{"formula": "tetragonal AgCuCl2", "sg": "I-42d", "xc": "GGA-PBE", "magnetic moment [μB per atom]": 0.00}